## HfF4(100), reaction Hf(hfac)2* + F* + Hhfac(g) → Hf(hfac)3* + HF(g) at a top Hf atom (originally bonded to 6 F), 1.52 nm² cell
RPBE//r2SCAN+rVV10 results
remark: not checked against measurements; a state may be metastable; crowded by its periodic images
ΔE_uptake of the ligand: 2.77 eV

## SiO2(101) surface (α-cristobalite) bearing 4.9 OH/nm² as single silanols, reaction O-WCl4* + GeH4 → O-WHCl3* + GeH3Cl (ligand swap with a co-reactant; following O-H* + WCl5 → O-WCl4* + HCl; the grafted W is bonded to one O and one OH of the surface), 1.63 nm² simulation cell
transition-state theory on r2SCAN+rVV10 results
remark: not checked against measurements
log10 of the rate in s⁻¹ per unoccupied site for gas-phase reactant at 1 Torr crossing the barrier at 100 °C: -7.2
log10 of the rate in s⁻¹ per unoccupied site for gas-phase reactant at 1 Torr crossing the barrier at 200 °C: -5.0
log10 of the rate in s⁻¹ per unoccupied site for gas-phase reactant at 1 Torr crossing the barrier at 300 °C: -3.6
log10 of the rate in s⁻¹ per unoccupied site for gas-phase reactant at 1 Torr crossing the barrier at 400 °C: -2.5
lg(k/s⁻¹), adsorbed state → TS, at 100 °C: -0.8
lg(k/s⁻¹), adsorbed state → TS, at 200 °C: 1.9

## tetragonal (P42/nmc) phase of HfO2 doped with Ba on 3.12% of cation sites, with 1.56% of the O sites vacant for charge compensation, epitaxial constraint: polar phase (111), biaxial strain +3%, orientation of lowest energy for this phase, 1 SQS, Hf31BaO63
r²SCAN results
remark: the same calculation in r2SCAN+rVV10 missed its lab check; the tetragonal cell is distorted, and is tetragonal only on average
mean strain-clamped static permittivity, electronic plus ionic: 24.7
static κ normal to the film at fixed strain, fourfold axis about 55° off the film normal: 23.0
minimum principal static dielectric constant (clamped, constant strain): 19.0
middle principal static relative permittivity at fixed strain: 27.3
greatest principal value of the static relative permittivity tensor at zero strain change: 27.9

## reaction NCl2Br(g) + e⁻ → NClBr⁺(g) + Cl(g) + 2e⁻
B2GP-PLYP-D3(BJ)//ωB97X-D3(BJ) results
remark: not checked against measurements
thermodynamic threshold (T = 0 K): 11.20 eV

## B3-type AlN with cation-site occupancies of 25% Zn and 25% Zr, zero pressure, one Al24Zn12Zr12N48 SQS
r²SCAN results
remark: not checked against measurements
energy above the wurtzite phase: 60.9 meV per formula unit

## TaN(100) (cubic, clean, distorted), C atom (bonded to H and 2 C, and to Ta of the surface; C-C 1.40 to 1.43 Å, C-surface Ta 2.74 Å) of intact adsorbed aniline, coverage = 0.65/nm2
PBEsol ΔSCF on r2SCAN+rVV10 geometries results
remark: not checked against measurements; the thin slab distorts; the surface is metastable, as it has a lower form; the slab is probably too thin, so it may be 0.4 eV off
C 1s core-electron binding energy shift (ΔCEBE) relative to C attached to H and 2 C in an isolated aniline molecule (adjacent heavy atoms at 1.39 and 1.39 Å), after adding the adsorbate-free slab's work function: -1.64 eV

## C2H2 adsorbed on the Hf/N-terminated HfN(100) surface
detailed balance with unit sticking on r2SCAN+rVV10//rev-vdW-DF2 results
remark: the same calculation in rev-vdW-DF2 missed its lab check on binding energies; the program warned about an electronic state
common logarithm of the desorption rate coefficient k_des in s⁻¹ at 200 °C: -7.3
common logarithm of the desorption rate coefficient k_des in s⁻¹ at 300 °C: -3.2
common logarithm of the desorption rate coefficient k_des in s⁻¹ at 400 °C: -0.3

## SiMe3Cl adsorbed on amorphous Si3N4 with 4.3 NH2 and 4.3 NH per nm², intact molecule, surface coverage 0.86 nm^-2
HSE06-D3//r2SCAN+rVV10 results
remark: not checked against measurements; one small patch, and a learned potential made the glass; the surface is metastable, as it has a lower form
adsorption energy, defined as E(adsorbate/surface) − E(surface) − E(free adsorbate): -0.63 eV

## step in which adsorbed CH3C(O)CH2O and adsorbed O react to give adsorbed CH2C(O)CH2O and adsorbed OH on Cu(111)
r2SCAN+rVV10//rev-vdW-DF2 results
remark: not checked against measurements
energy change of the surface reaction, each species adsorbed on its own: -0.28 eV

## silicon (100) surface in the 2×1 reconstruction with one hydrogen atom bonded to each dimer atom, O atom (in H2O, which has no bond to the surface; bonded to 2 H; donating an H bond to O) of reacted H2O2 (split into O (on Si) and H2O (with no bond to the surface)), coverage = 0.85/nm2
r2SCAN ΔSCF on r2SCAN+rVV10 geometries results
remark: not checked against measurements; other products may be lower
O 1s core-level shift (CLS) referenced to the O with H and O as bonded neighbors in isolated gas-phase H2O2: -3.17 eV
initial-state part of the O 1s shift (relative to O bonded to H and O in gaseous H2O2): -1.80 eV
final-state (screening) part of the O 1s shift (relative to O bonded to H and O in gaseous H2O2): -1.37 eV

## unsupported 8-cation-layer HfO2 (110) slab cleaved from the monoclinic P21/c phase, 3 O adsorbed as peroxide per 38 Å² cell on each surface
r2SCAN+rVV10 results
remark: not checked against measurements
effective CN in cation plane 1, numbered from the surface inward and averaged over both faces: 6.4
effective CN in cation plane 2, numbered from the surface inward and averaged over both faces: 7.5
effective CN in cation plane 3, numbered from the surface inward and averaged over both faces: 6.7
effective CN in cation plane 4, numbered from the surface inward and averaged over both faces: 6.7

## adsorbate-free β-Ga2O3(010), surface Ga atom (bonded to 3 O, and to Cl of the adsorbate; 0.1 Å above the adsorbate-free surface's top heavy atom; one of 2 alike) beside the adsorbed product of the step HfCl4 → HfCl3* + Cl*, coverage = 0.73/nm2
HSE06 ΔSCF on r2SCAN+rVV10 geometries results
remark: its lab check passed, but had no case like this; the surface is metastable, as it has a lower form; the product may have lower forms
Ga 2p3/2 chemical shift referenced to the substrate's own Ga 2p3/2 line: 0.15 eV

## PH3 adsorbed on the Al/Co-terminated CoAl(110) surface
detailed balance with unit sticking on r2SCAN+rVV10//rev-vdW-DF2 results
remark: the same calculation in rev-vdW-DF2 missed its lab check on binding energies; the slab's lower magnetic state isn't used
common logarithm of the desorption rate coefficient k_des in s⁻¹ at 200 °C: -3.9
common logarithm of the desorption rate coefficient k_des in s⁻¹ at 300 °C: -0.6
common logarithm of the desorption rate coefficient k_des in s⁻¹ at 400 °C: 1.8

## bare anatase TiO2(101), ordered monolayer of the sulfonic acid C8H18O3S (R-SO3H → RSO3* + H*, R = octyl, H* on a surface anion)
BEEF-vdW on rev-vdW-DF2 geometries results
remark: this kind of calculation missed its lab check
molecular areal density of lowest energy per molecule (candidates 2.58, 3.45 and 5.17): 2.58 molecules/nm²

## single Nb adatom on a 1-ML pseudomorphic Nb film on W(110)
transition-state theory on r2SCAN+rVV10 results
remark: not checked against measurements; the added element's arrangement is assumed
jump rate per path along the easiest diffusion direction at 25 °C: 2.7e+07 s⁻¹
jump rate per path along the easiest diffusion direction at 100 °C: 2.5e+08 s⁻¹
jump rate per path along the easiest diffusion direction at 250 °C: 3.3e+09 s⁻¹
jump rate per path along the easiest diffusion direction at 400 °C: 1.4e+10 s⁻¹

## P21/c monoclinic phase of Hf0.5Zr0.5O2 with B dopants at 6.25% of cation sites and charge-neutralizing O vacancies at 1.56% of sites, zero pressure, one Hf15Zr15B2O63 SQS
r2SCAN+rVV10 results
remark: not checked against measurements
bulk modulus (Voigt–Reuss–Hill average): 205 GPa
GH: 90 GPa

## bare (100) face of TiN, reaction Mo(cht)(CO)3 → C10H7MoO3* + H* (by C-H scission, with the H going to the surface's N; Mo(cht)(CO)3 = tricarbonyl(cycloheptatriene)molybdenum), 1.16 nm² periodic slab model
optB88-vdW//r2SCAN+rVV10 results
remark: r2SCAN+rVV10 missed its lab check on barriers; the adsorbed molecule has a nearly broken bond
reaction barrier from the adsorbed state: 1.88 eV

## amorphous indium gallium oxide (2:1 In:Ga) with one O replaced by N, at an O site with original bond lengths of 1.85 and 1.87 Å (Ga–O) and 2.30 Å (In–O)
HSE06 (relaxed in HSE06) results
remark: a learned potential made the glass; not checked against measurements, and a related check on crystals missed; one site in one model; may include the glass's own relaxation; the glass itself moved as HSE06 relaxed it
effective U of the defect: 0.34 eV

## Ti5Si3 (No. 193), Ta interstitial defect
PBEsol on r2SCAN geometries results
remark: not checked against measurements; it pushes an atom of Ti off its site
E_sol(Ta) vs. bulk Ta: 2.76 eV

## zinc-blende GaAs (F-43m), O on As's site, neutral, 1 unpaired electron, O relaxed off the site, 1e20 defects/cm³
HSE06 (partly with r2SCAN force constants) + T-matrix and Boltzmann transport results
remark: the same calculation in r2SCAN missed its lab check; leaves out scattering by the defect's spin or reorientation
κL (300 K, defect mass perturbation only): 39.5 W/mK
κ_lat at 300 K with the defect modeled as a pure force-constant perturbation: 20.9 W/mK

## a-InGaZnO4 model prepared by cooling at 270 K/ps, O atom (bonded to 2 In and 1 Ga; 3.63 Å from the defect) at an O vacancy holding one H (charge +1; as H on metal; the missing O was bonded to 2 In and 2 Ga; nearest metals Ga at 1.8 Å, In at 2.1 Å, Ga at 2.3 Å, In at 2.5 Å and In at 3.6 Å)
LAK on r2SCAN geometries results
remark: such values missed their lab check; a learned potential made the glass
C_Q(¹⁷O): 4.71 MHz

## the reaction CCHCHCCHC* → CHCCHCHC* + C* on Rh(111) precovered with 4.0 N per nm², 1.01 nm² cell
RPBE//rev-vdW-DF2 results
remark: the layer rearranges into a higher form than its reference, and a lower one may exist
activation barrier relative to the adsorbed reactant: 1.28 eV
Ea of the reverse step, with the products adsorbed apart as the reference: 1.25 eV
ΔETS relative to the clean surface (gas-phase reference for both): 1.01 eV

## InGaZnO4 in the R3m structure with 11.1% Zr occupancy of the Zn positions (dopant density 1.4×10²¹ cm⁻³), crystalline, Ga and Zn in distinct layers, ordered neutral dopants, lattice constants fixed at pristine r2SCAN values, SOC neglected
HSE06 on r2SCAN geometries results
remark: this method missed its lab check
height of the Fermi level above the valence band top: 4.835 eV
increase in the optical gap ΔEg,opt: 1.847 eV
optical effective mass of electrons m*_opt: 0.600 mₑ
unscreened Drude plasma energy: 2.50 eV

## paired La_Zr and V_O at the 180° DW on (100) in o-ZrO2 (Pca2_1), with the tetragonal pattern reversed and the polar layers in register, charge +1, defect at (0, 0, 0) and (0.25, -0.25, 0.25) of the non-polar parent's cell, 3-fold O site, one defect per 51 Å² of wall
r2SCAN+rVV10 results
shortest bond length of La at its most favorable position at the domain wall: 2.22 Å
q_Bader(La) at the most stable domain-wall site: 2.13 e
minimum bond length at La in the domain where the defect is lowest in energy: 2.19 Å
Bader charge on La in the energetically favoured domain: 2.11 e

## manganese-doped Hf0.5Zr0.5O2 in the polar Pca2_1 phase, Mn on 3.12% of cation sites with compensating V_O on 1.56% of O sites, σ = 0, Zr16Hf15MnO63 SQS (one configuration), homogeneous P reversal through Pbcm, O anions traversing the metal planes
r2SCAN+rVV10 results
VTS per cation: 32.79 Å3
computed electronic band gap (at the transition state): 2.18 eV

## bare (110) face of RuAl, Cl atom (bonded to Al and 2 Ru of the surface) of reacted ClF3 (split into Cl (on Al and Ru), F (on Al and Ru) and 2 × F (on Al)), coverage = 1.00/nm2
r2SCAN ΔSCF on r2SCAN+rVV10 geometries results
remark: its lab check passed, but had no case like this; other products may be lower
EB(Cl 2p3/2) (EF = 0, calibrated to one experimental line): 198.79 eV

## O⁻ + FeCl⁺ ion-pair channel of gas-phase FeOCl under electron impact
B2GP-PLYP-D3(BJ)//ωB97X-D3(BJ) results
remark: not checked against measurements; a ground state's spin is unsure
thermodynamic threshold (T = 0 K): 11.24 eV

## an O vacancy near the interface of GeO2 on Ge(001), 4.9 Å into the amorphous GeO2 from interface 2, at a site bonded to 2 Ge
HSE06 results
remark: one site in one model
M_tot (spin) for charge state +2: 0.00 μB
d(Ge–Ge), shortest across the vacancy in the +2 charge state: 5.19 Å

## 3C-SiC (No. 216), Ni at the Si position
r²SCAN results
local magnetic moment on the Ni atom in charge state -1, within its PAW sphere: 1.48 μB

## tetragonal (P42/nmc) phase of HfO2 doped with Sc on 12.5% of cation sites, with 3.12% of the O sites vacant for charge compensation, epitaxial constraint: polar phase (001), biaxial strain +2%, orientation of lowest energy for this phase, 1 SQS, Hf28Sc4O62
r2SCAN+rVV10 results
remark: not checked against measurements; the tetragonal cell is distorted, and is tetragonal only on average
pseudocubic lattice parameter, shortest axis: 5.031 Å
intermediate pseudo-cubic cell parameter: 5.130 Å
largest of the three pseudocubic cell lengths: 5.309 Å

## Co(CH2CHCH2)(CO)2 on the (0001) surface of cobalt
rev-vdW-DF2 results
net adsorbate charge (Bader partitioning of the electron density): -1.02 e
work function shift on adsorption at 1 adsorbate per 0.85 nm²: -0.29 eV
largest harmonic frequency of the adsorbed species: 3084 cm⁻¹

## amorphous carbon-doped silicon oxide (SiCOH) with a methyl/Si molar ratio of one third (represented by Si30C10O55H30), reaction Si-O + HCl → Si-Cl + H-O of one molecule with one Si-O bond, transition state for one 1.62 Å Si–O bond chosen for a low TS energy, attacked Si bonded to 4 O, leaving O bonded to 2 Si with a bond angle of 122°
r2SCAN+rVV10 results
remark: the glass is a bond-switching model
ν_imag (rest of the glass frozen): 99 cm⁻¹
d(Si–O) between the attacked and leaving atoms: 1.77 Å
interatomic distance from the attacked Si center to the Cl of the reacting molecule: 2.65 Å
distance between the Cl of the molecule and the transferred H: 1.67 Å
distance between the leaving O and the transferred H: 1.10 Å